First-principles data

bare ruthenium(0001), reaction Hhfac → hfac* + H* (by O-H scission; Hhfac = hexafluoroacetylacetone (enol)), lateral cell area: 1.01 nm² by r²SCAN+rVV10 → transition-state Bader charge of the reacting Ru atom 0.19 e, transition-state Bader charge of the reacting O atom -1.03 e, transition-state Bader charge of the reacting H atom 0.20 e